Simulation summary

rough fcc Ir(111) surface with 0.5 monolayer of self-adatoms randomly distributed over lattice sites, mean of 2 realizations, slab cross-section 102 Å²
functional: DFT-r2SCAN
remark: not checked against measurements
k∥-conserving fraction of electron reflection: 0.22
probability of electron reflection into another band: 0.52

cubic diamond (Fd-3m) with 1.56% substitution of C by N (dopant density 2.8×10²¹ cm⁻³), ordered neutral dopants, r2SCAN lattice parameters of the pristine host, site symmetry 3m, spin-orbit coupling neglected
functional: LAK on r²SCAN geometries
remark: not checked against measurements
calculated mean energy of the minority-spin in-gap impurity band above the valence band maximum: 4.48 eV
calculated minimum energy E_min of the impurity-derived minority-spin gap states (vs. VBM): 3.91 eV
calculated highest energy of the dopant-induced gap band in the minority spin channel with respect to the VBM: 4.75 eV
occupancy of the minority-spin in-gap impurity band: 0.0 %
projection of the spin-down (minority) in-gap impurity band onto the N atom: 19 %
contribution from the neighbours of N to the impurity band in the band gap (minority spin): 43 %

the gas-phase dissociation SnCl2(NEt2) → SnCl2 + NEt2
functional: PBE0-D3(BJ)//ωB97X-D3(BJ)
remark: not checked against measurements
BDE at 0 K: 1.06 eV

gaseous MnH(CO)4, name: tetracarbonylhydridomanganese
functional: ωB97M-V//ωB97X-D3(BJ)
remark: not checked against measurements; far from the other functionals
vertical electron affinity (VEA): 1.62 eV
electron affinity (adiabatic): 1.95 eV